First-principles data

Compound & Space group & Functional & Mean atomic volume [A^3/atom] \\
\hline
rhombohedral Fe₃Mn₂CrGe₂ & #160 & PBE & 12 \\